Bi2TaNbO8 (C2) / DFT-LDA (remark: doubtful: it includes the strain energy of another functional's geometry) / mixing enthalpy with respect to C2/c BiNbO4 and C2/c BiTaO4: -0.588 meV atom⁻¹